Cs₄CuAgP₂ in C2/m, no. 12
functional: r2SCAN+rVV10 shifted to the HSE06 gap
long-wavelength index of refraction: 2.54
ε_inf: 6.46
n(589 nm): 3.17
optical anisotropy Δn in the long-wavelength limit: 0.298
589 nm birefringence: 0.961
lowest photon energy with direct absorption coefficient α_dir ≥ 1 μm⁻¹: 1.78 eV

La2MnGe3 in Pmm2
functional: r2SCAN
remark: metallic, and in good metals electrons carry most of the heat
Pugh's ductility index (B/G): 1.65
longitudinal sound velocity v_L: 4.47 km s⁻¹
transverse elastic wave velocity v_t: 2.59 km s⁻¹
Debye sound velocity v_D: 2.87 km s⁻¹
Debye temperature: 298 K
minimum lattice contribution to the thermal conductivity: 0.65 W m⁻¹ K⁻¹

SiO₂ (silicon(IV) oxide) in P1̄, no. 2
functional: r2SCAN shifted to the HSE06 gap
long-wavelength index of refraction: 1.37
ε_inf: 1.88
n(589 nm): 1.38
optical anisotropy Δn in the long-wavelength limit: 0.002
589 nm birefringence: 0.002
Abbe number: 88
measured: SiO2 (amorphous): electronic permittivity 2.15 (high-frequency dielectric constant); SiO2 (quartz): refractive index 1.544 (white light); SiO2 (quartz, P3121): size of the birefringence 0.009 (amethyst quartz)

LaCu₂In₂ in C2/m, no. 12
functional: r2SCAN
spectral width of the hyperbolic regime: 0.00 eV
mean interband ε″ (800–2500 nm): 32